Calculated properties

r2SCAN+D3(BJ) predicts that 2H-SnS2 in P-3m1 (-4.5% biaxial strain in the (0001) plane) has a volume of 21.6 Å³/atom.